Task: estimate the DD-r²SCAN result for the Al_Si-Va_C complex in 4H-silicon carbide (P63mc, #186) (hexagonal (h) C site and quasicubic (k) Si site, spin moment 0 μB (q = +1) and 1 μB (q = 0), metastable at q = +1) (remark: such values missed their lab check).
Answer: emission FWHM at 0 K for electron capture in charge state +1 0.36 eV and luminescence band width at 0 K for capture of a hole by the defect with charge 0 0.40 eV

Task: estimate the HSE06 result for S on O's site in beta-Ga2O3 (C2/m) (on the O site with 3 Ga neighbours at a mean 1.91 Å, net spin 1 μB at charge +3 and 0 μB at charge +2) (remark: one charge is never the lowest (negative U); such values missed their lab check).
Answer: emission FWHM at 0 K for electron capture in charge state +3 0.53 eV

Q: What does DD-r²SCAN give for the Nb_Hf-H_i complex in monoclinic hafnium oxide (net magnetization 0 μB (q = 0), 1 μB (q = -1)) (remark: such values missed their lab check)?
A: The emission FWHM at 0 K for electron capture in charge state 0 is 0.54 eV.